Compound & Symmetry & System & Method & Volume per atom [A^3/atom] \\
\hline
YAlCl6 & C2 & - & MACE-MPA-0+D3(BJ) (machine-learned potential) & 26.2 \\
Sr6Bi3I2Br & C2/m & - & WC & 38.4 \\
Ti4CP2N & P-3m1 & - & r2SCAN meta-GGA & 12.4 \\
Cs3CuF6 & P-1 & at 2 GPa & HISS & 19.5 \\